Simulation summary

Formula, System, Functional, Remark, Result
Fm-3m CrN(100) on Fm-3m BaSe(100), -, r²SCAN+rVV10 with HSE06 band edges, -, VBM of the film relative to the substrate 0.56 eV; CBM of the film relative to the substrate -0.49 eV
GeH on HfSe2, -, r²SCAN+rVV10 with HSE06 band edges, "unreliable, as it has next to no gap; this method failed a lab check: barrier for holes", VBM of the bottom layer relative to the top layer -0.718 eV
single-layer GeS supported on Bi (01-12), -, r²SCAN+rVV10 with HSE06 band edges, "this method failed a lab check: a barrier's change between two contacts, against spectra", n-type Schottky barrier 1.104 eV; p-type Schottky barrier 1.296 eV
Pnma YScO3(001) on Im-3m Fe(110), -, r²SCAN+rVV10, an idealized interface; this method failed its lab check, reciprocal of the relaxed-ion interface capacitance per unit area -0.3 m²/F; added EOT (electronic + ionic response) -0.1 Å
2D heterostructure PbBi2Te4/SnSe2, -, r²SCAN+rVV10 with HSE06 band edges, this method failed a lab check: barrier for holes, VBM of the bottom layer relative to the top layer -0.806 eV
K(110) on NbB(111) (CrB structure), -, r²SCAN+rVV10, -, interfacial cleavage energy 1.02 J/m2; adhesion work (no more than twice the surface energy of the metal) 0.26 J/m2; contact angle (CA) 0 degrees; interfacial distance 2.62 Å
2D heterostructure ZrS2/ZrSSe, -, r²SCAN+rVV10, -, E_bind 13.71 meV/Å²; interlayer distance 3.351 Å; interface dipole (ID) 0.013 eV
amorphous GaYO3/4H-SiC, -, r²SCAN with hybrid band edges, a learned potential made the glass; this method failed a lab check: barrier for electrons, conduction-band offset ΔE_c (insulator relative to the semiconductor) -0.238 eV
interface between Bi (0001) and NaTaO3 (001), -, r²SCAN+rVV10, this method failed a lab check: a work of adhesion's change between two substrates, interfacial cleavage energy 0.31 J/m2; adhesion work (no more than twice the surface energy of the metal) 0.31 J/m2
interface between TiN (001) and LiTaO3 (10−10), -, r²SCAN+rVV10, -, interfacial distance 1.80 Å
LaRh3 on GaAs(001), -, r²SCAN with HSE06 band edges, this method failed its lab check, n-type Schottky barrier 0.60 eV; p-type Schottky barrier 0.63 eV
rhombohedral ZnPdF6 (0001) covered by rhombohedral NiTiO3 (0001), -, r²SCAN+rVV10 with HSE06 band edges, -, VBM of the film relative to the substrate 1.53 eV; CBM of the film relative to the substrate 1.80 eV
Li on a ZnSe (001) substrate, -, r²SCAN with HSE06 band edges, this method failed a lab check: a barrier's change between two contacts on one III–V crystal; this method failed a lab check: a barrier's change between two nitrides or other such compounds on Si or Ge, n-type Schottky barrier -0.15 eV; p-type Schottky barrier 2.44 eV
tetragonal AgGaSe2 (110) covered by chalcopyrite MgGeAs2 (110), -, r²SCAN+rVV10 with HSE06 band edges, not checked against measurements, VBM of the film relative to the substrate 0.36 eV; CBM of the film relative to the substrate 0.48 eV
trigonal Ni2In3 (0001)/rhombohedral Ga2O3 (0001), -, r²SCAN+rVV10, -, closest atomic contact across the interface 2.23 Å; dipole-induced potential shift at the interface -0.23 eV
tetragonal Nb4O5 (100) contact on Th3P4-type Th3Sb4 (110), -, r²SCAN+rVV10 with HSE06 band edges, this method failed a lab check: a barrier's change between two metals on one substrate, n-type Schottky barrier -0.26 eV; p-type Schottky barrier 0.39 eV
interface between Pt (001) and BAs (110), -, r²SCAN+rVV10, -, interfacial distance 1.70 Å
amorphous La0.9Y0.1O1.5/Si, -, dielectric-dependent PBE0, a learned potential made the glass; this method failed its lab check, computed electronic band gap of the insulating layer 5.125 eV
Si substituting for Ga at the As-terminated ErAs(001)/GaAs(001) interface, 1.56 × 10¹⁴ atoms per square centimeter, r²SCAN, a nearly equal site gives another shift; the Fermi level reaches a band edge; a lone dopant may differ; an idealized interface; this method failed its lab check on Si and Ge, change in electron barrier height upon doping -0.51 eV
OsB2 on GaN(000-1), -, r²SCAN with HSE06 band edges, this method failed its lab check, n-type Schottky barrier 0.50 eV; p-type Schottky barrier 2.66 eV
amorphous Ge0.6Ba0.4O1.6/4H-SiC, -, r²SCAN with hybrid band edges, a learned potential made the glass; this method failed a lab check: barrier for electrons, conduction-band offset ΔE_c (insulator relative to the semiconductor) 0.338 eV
"amorphous Al2O3 with a crystalline Pt3Ag overlayer, with 2 interfacial O atoms per nm²", -, r²SCAN with HSE06 band edges, a learned potential made the glass; doubtful, p-type Schottky barrier 2.702 eV
Ge/Hg0.0625Zn0.5Cd0.4375S on Ge(110), -, HSE06 + SOC, -, VBM of the first layer relative to the second layer 1.923 eV; computed bandgap of the first layer 0.716 eV; computed bandgap of the second layer 2.388 eV
2D heterostructure CdPSe3/MoSi2N4, -, HSE06 with r²SCAN's spin-orbit shift, -, computed bandgap of the bottom layer 2.396 eV; computed bandgap of the top layer 2.368 eV